Simulation summary

Task: estimate the RPBE//r²SCAN+rVV10 result for the ligand transfer Cl* + H(Me2amd) → Me2amd* + HCl (Me2amd = N,N'-dimethylacetamidinate), which hands Me2amd to a top Hf atom (originally bonded to 4 O and 3 Cl) on chlorinated monoclinic HfO2(-111), with 9.2 Cl per nm² (1.31 nm² cell) (remark: r2SCAN+rVV10 missed its lab check on barriers; a far lower form of the product probably exists; a lower path may exist; a surface atom is also pulled from its site; includes the strain of a crowded layer; the saddle may be that of another motion).
Answer: reverse barrier (from the adsorbed products) 0.22 eV

Task: estimate the r²SCAN+rVV10 result for the etch step (*Si)(*SiF)2SiF + F2(g) → (*Si)(*SiF)SiF2 + *SiF2 (F2 breaking the Si-Si chain bond) on slab of Si(110) whose top-layer atoms are each capped with one F (1.25 nm² cell) (remark: this method missed its lab check on barriers; a lower path may exist; for an etchant aimed at that atom, though a free one may go elsewhere; the molecule's second half may instead land elsewhere or escape).
Answer: reverse barrier 7.05 eV

Task: estimate the rev-vdW-DF2//r²SCAN+rVV10 result for the etch step (*O)3Si(OH) + HF(g) + NH3(g) → (*O)2SiF(OH) + *OH + NH3(g) (HF breaking the Si-O back bond, with NH3 as the proton's relay) on a-SiO2 (1.4 free OH nm⁻²) (at the Si that starts bonded to O at 1.62, O at 1.63, O at 1.65 and O at 1.66 Å, whose 1.66 Å bond breaks, 1.45 nm² cell) (remark: r2SCAN+rVV10 missed its lab check on barriers; a higher saddle may lie on the way; one patch of a glass that a learned potential made; one site of one small amorphous model; the saddle covers only a later part of the step; the saddle covers only part of the step; the saddle may be that of another motion; the surface is metastable, as it has a lower form).
Answer: reverse barrier (from the adsorbed products) 1.07 eV

Task: estimate the HISS result for near-interface O vacancy in GeO2/Ge(001) (1.9 Å into the amorphous GeO2 from interface 1, total charge 0, reaction: Ge-Ge + H2O → Ge-OH + H-Ge) (remark: one path at one site in one model; may include a change elsewhere in the stack; more than one step, with one saddle converged; the products have a lower arrangement; not checked against measurements).
Answer: reverse barrier 1.16 eV